Calculated properties

Cr₂GaC MAX phase, plane: (0 0 1), along: 1 0 0 by PBEsol => ideal shear strength 9.74 GPa, shear strain at the peak stress 10 %